Calculated properties

near-interface V_O in a Hf0.5Zr0.5O2/SiO2/Si(001) heterostructure, 3.7 Å into the amorphous Hf0.5Zr0.5O2 from interface 3, the second interface of SiO2 with Hf0.5Zr0.5O2, at a site bonded to 2 Hf + 1 Zr | HISS (remark: one site in one model; not converged with the cell's size; a lower structure may be missing; the same calculation in HSE06 missed its lab check) | Hubbard U of the defect level, U_eff, with q = +1 as the middle charge state -0.16 eV
amorphous SiO2 with 4.1×10¹⁴ OH/cm², reaction [C4H10O3P]* + Mo(PhEt)2 → [C4H10O3P]Mo(PhEt)* + PhEt (Mo(PhEt)2 = bis(ethylbenzene)molybdenum) at a full inhibitor layer of butylphosphonic acid (bound by BuPO3H2 + OH* → PC4H10O3* + H2O; 3.4 per nm²), less one molecule per cell,, 1.45 nm² supercell | optB88-vdW//r2SCAN+rVV10 (remark: not checked against measurements; one patch of a glass that a learned potential made; the slab has a lower form) | reaction energy from the separated reactants to the separated products 2.23 eV
Pd(OH)2 → Pd(OH) + OH (gas phase) | ωB97M-V//ωB97X-D3(BJ) (remark: not checked against measurements) | BDE at 0 K 2.32 eV
amorphous Al2O3 with 7.2 F per nm², reaction Al(acac)* + 2 F* → Al vacancy + AlF2(acac)(g) at a top Al atom (originally bonded to 2 O and 2 F), 1.11 nm² cell | ωB97M-V//r2SCAN+rVV10 (remark: not checked against measurements; one patch of a glass that a learned potential made; the surface is metastable, as it has a lower form) | ΔE_des of the etch product 2.79 eV
Si(100)-(2×1), with one Cl on each dimer atom, reaction Cl* + aniline → NHPh* + HCl, 1.18 nm² cell, gas at 10 Pa | transition-state theory on rev-vdW-DF2//r2SCAN+rVV10 (remark: this method missed its lab check on sticking probabilities; the saddle may be that of another motion) | activation energy for reaction out of the adsorbed state from the Arrhenius equation at 250 °C 0.74 eV | log10 of the rate constant from the adsorbed state in s⁻¹ at 250 °C 3.8 | log10 of the backward rate constant (s⁻¹) at 250 °C 6.9 | lg of the reactive collision probability at the surface at 250 °C -10.1
amorphous InGaZnO4, Ga atom (bonded to 5 O; 2.31 Å from the defect) at interstitial H (charge -1; as a hydroxyl; nearest metals Zn at 2.3 Å, Ga at 2.3 Å, Ga at 2.5 Å, Ga at 2.6 Å and Zn at 2.9 Å) | r2SCAN (remark: not checked against measurements; a learned potential made the glass; it may ionize in a larger cell; metals trap two of the electrons, and in HSE06 such forms are almost never as stable as charge +1; without the cell's charged background, about 0.2 eV higher per unit of positive charge; with the core hole its sign may differ) | initial-state contribution to the Ga 1s binding energy shift from the average over Ga atoms in the defect-free film 0.08 eV | Ga 1s binding energy shift in the initial-state approximation, relative to the same atom without the defect 0.08 eV
bare W(110), reaction HfI4 → HfI3* + I* at a full inhibitor layer of butanethiol (bound by BuSH → C4H9* + S* + ½ H2; 2.7 per nm²), less one molecule per cell,, 1.48 nm² cell | optB88-vdW//r2SCAN+rVV10 (remark: not checked against measurements; from a constrained structure, not a true saddle; the inhibitors move aside, over an unknown barrier) | saddle-point energy relative to the isolated reactants -3.27 eV | barrier height measured from the adsorbed state -0.02 eV | transition-state energy difference between the inhibited and uninhibited surfaces (inhibited − uninhibited, each at its best site) 1.20 eV
perovskite-phase SrTiO3 with La occupying 1 of the Sr sites and Al occupying 1 of the Ti sites in 4 formula units, lowest arrangement found, (110) film at -2% biaxial strain, space group Pm, pseudocubic axes a ≤ b | LDA (remark: not checked against measurements; for one orientation of the dopants; the cell is polar, so this may be a frozen ferroelectric's response; omits the quantum motion that keeps real SrTiO3 non-polar; includes local shifts around the defects) | P_ion (formal charges) 1.5 μC/cm²
In-Ga-Zn oxide (amorphous, 4:1:1 metal atomic ratio), Zn atom (bonded to 4 O; 2.42 Å from the defect) at interstitial H (charge -1; as a hydroxyl; nearest metals In at 2.3 Å, Zn at 2.4 Å, In at 2.5 Å, Zn at 2.5 Å and In at 2.7 Å) | LAK on r2SCAN geometries (remark: such values missed their lab check; a learned potential made the glass; it may ionize in a larger cell; metals trap two of the electrons, and in HSE06 such forms are almost never as stable as charge +1) | ⁶⁷Zn NMR quadrupolar coupling parameter C_Q -21.3 MHz
polar Pca2₁ phase of ZrO2 with 12.5 cat.% La and 12.5 cat.% Ta, no applied stress, random alloy modelled by one Zr24La4Ta4O64 SQS, single-domain, axis convention: 1 the longest axis, 3 parallel to P on the fluorite-referenced branch | LDA (remark: not checked against measurements; uncertain, as one strain is very soft; functionals disagree widely) | piezoelectric modulus d33 -2.6 pm/V
Sn(NMe2)4 adsorbed on hydroxylated monoclinic HfO2(-111), with 2.3 terminal OH and 2.3 bridging OH per nm², coverage 0.76 per nm², intact | rev-vdW-DF2//r2SCAN+rVV10 (remark: not checked against measurements; at best metastable, as a reacted form is lower in r2SCAN+rVV10) | adsorption energy (negative if bound) -1.77 eV
formation of [RuF2(H2O)4]²⁺ from [RuF(OH)(H2O)4]²⁺ and HF in aqueous solution with release of H2O | LC-ωPBE-D3(BJ)/SMD//B3LYP-D4 with no outer waters (remark: not checked against measurements, and ωB97M-V/SMD's mean absolute error on binding constants is 8.1 log units) | log_10 K (25 °C) 1.3
gas-phase ion-pair dissociation e⁻ + WF4(OH) → WF3(OH)⁺ + F⁻ + e⁻ | B2GP-PLYP-D3(BJ)//ωB97X-D3(BJ) (remark: not checked against measurements) | thermodynamic threshold energy at 0 K 9.73 eV
Mo in Im-3m, 1/2[1-11](110) slip | r2SCAN (remark: not checked against measurements) | unstable stacking-fault energy, relaxed only along the normal 1555 mJ/m² | fraction of the full slip at which the generalized stacking fault energy peaks, relaxed only along the normal 0.5 | theoretical shear strength from the maximum slope of the γ-surface slip path, with relaxation only perpendicular to the slip plane 19.17 GPa
In4AsP3 in P-43m, interstitial Ru, an ordered alloy, in the growth that favours it most, with chemical potentials relative to the elements of -0.78 eV for Ru | r2SCAN+rVV10 with HSE06 band edges (remark: a lower state may be missing; an unsure finite-size correction; not checked against measurements) | formation energy E_f of the defect with charge +4 for a Fermi level at the top of the valence band 3.68 eV | formation energy E_f of the defect with charge +3 for a Fermi level at the top of the valence band 3.29 eV
gaseous Re(O)H, name: hydridooxorhenium | ωB97M-V//ωB97X-D3(BJ) | Re(6s) character of the attached electron's orbital at the anion's equilibrium geometry 52 % | Re(5d) character of the attached electron's orbital at the anion's equilibrium geometry 35 % | O(2p) character of the attached electron's orbital at the anion's equilibrium geometry 4 % | excess-electron orbital weight outside the occupied free-atom shells (relaxed anion) 7 % | r_rms of the extra electron's orbital in the relaxed anion 1.9 angstrom